| compound | space group | system | lab value | method | remark | result |
|---|---|---|---|---|---|---|
| In2Ga4Te3Se3 | Cm | two-dimensional crystal, 1-layer | - | DFT (LDA) | doubtful | electron affinity 4.17 eV |
| (110) B2 BeCu surface | - | 3.8 Å thick layer | - | DFT-HSE06 | doubtful: it includes the strain energy of another functional's geometry | surface energy 1.77 J/m2 |
| MgLa2Ir3Ge4 | C222 | Pb dopant on a Ge site (site 1 of 3), 1 in every 12 substituted | - | DFT-r2SCAN | - | substitution energy 1.70 eV |
| LiC2O2 | C2/m | Si dopant on a C site (site 2 of 2), 1 in every 20 substituted | - | DFT-HSE06 | - | substitution energy -0.10 eV |
| TaTi7N4 | Imma | intermediate pair | - | DFT-HSE06 | doubtful: it includes the strain energy of another functional's geometry | interaction energy of the pair (negative for attraction) 0.063 eV |
| IrO2 | P42/mnm | Zr substituting for Ir, 1 in 8 | - | DFT-r2SCAN | - | lattice constant a 4.545 Å; lattice constant c 3.171 Å; mean distance from the doped site to its 6 nearest neighbours 2.058 Å; change in volume per atom 2.857 % |
| (11-20) K2PdNiH6 surface | P-3m1 | 5.6 Å thick layer | - | DFT-HSE06 | - | electron affinity 1.56 eV |
| Cu4Rh2Ti5Al | I4mm | - | - | DFT-PBEsol | - | energy of formation -0.36 eV/atom |
| (010) CsAuS surface | Cmcm | 8.4 Å thick layer | - | MS2 | - | electron affinity 1.94 eV |
| (110) Heusler VNi2Al surface | - | 10.1 Å thick layer | bulk VNi2Al (Heusler, Fm-3m): band gap 0 eV (a metal, no gap) | DFT-r2SCAN | - | calculated band gap 0.00 eV |
| ordered PtSe1.4Te0.6 | Cm | neutral native Se interstitial, 45 atoms per supercell | - | DFT-r2SCAN | - | density of states within about 0.4 eV of the Fermi level 0.285 states/eV per atom |
| (110) LaZnSi surface | I4_1md | 4.5 Å thick layer | - | HISS | doubtful: it includes the strain energy of another functional's geometry | surface energy 1.20 J/m2 |
| K4H3F | I4/mmm | neutral H vacancy (site 2 of 2), 32 atoms per supercell | - | mBJ | - | net spin moment of the cell 1 μB; largest spin moment on one atom 0.006 μB |
| (100) CoPt4Ni4 surface | I4/mmm | 7.9 Å thick layer | - | DFT-PBEsol | - | net moment 0.76 μB/atom |
| VNbO4 | C2/c | (010) surface, 10.0 Å film | - | HSE12 | - | calculated band gap 3.06 eV |
| D019 Ti3Sn | - | Pt dopant on a Sn site, 1 in every 6 substituted | - | DFT-HSE06 | doubtful: it includes the strain energy of another functional's geometry | substitution energy -0.51 eV |
| (001) WNiSi surface | Pnma | 6.9 Å thick layer | - | DFT-PBEsol | - | work function 4.48 eV |
| (110) ordered Mg2.5Zn0.5Ga2 surface | P4/mmm | 9.3 Å thick layer | - | r2SCAN+SOC | doubtful: the cells may differ in a second way, such as a distortion that only some of them made, so their differences needn't come from the stated change | work function 3.90 eV |
| ordered Mg0.25Zn0.75O | - | (100)-oriented slab, ~11 Å thick, outermost Zn replaced by Cu | - | DFT-r2SCAN | - | density of states within about 0.2 eV of the Fermi level 0.189 states/eV per atom; spin polarisation near the Fermi level -56.03 %; largest spin moment on one atom 0.677 μB |
| Y2Rh3PdIn2 | P3m1 | neutral Y-on-In antisite defect (next to 6 Rh), 32 atoms per supercell | - | DFT-PBEsol | - | density of states within about 0.4 eV of the Fermi level 0.625 states/eV per atom |
| ScRu2RhGa4 | R-3m | Sn dopant on a Ga site (next to 6 Ga, 1 Rh, 4 Ru and 3 Sc), 1 in every 16 substituted | - | DFT-r2SCAN | - | density of states within about 0.4 eV of the Fermi level 0.332 states/eV per atom |
| BaPd4B | Pnma | neutral Ba vacancy, pure-element reservoirs, 24-atom supercell | - | PET-OMat-S (machine-learned potential) | - | defect formation energy 3.07 eV |
| MnAu2Zn | Fm-3m | (110) surface, 6.6 Å film | - | WC | - | net moment 1.08 μB/atom |
| (10-10) Sc4IrCu2Al surface | R-3m | 5.3 Å thick layer | - | HISS | - | calculated band gap 0.00 eV |